Formula  Space group  Functional  Remark  Highest Γ-point phonon frequency [cm-1]
CdZnSSe  R3m  optB88-vdW  without LO-TO splitting  271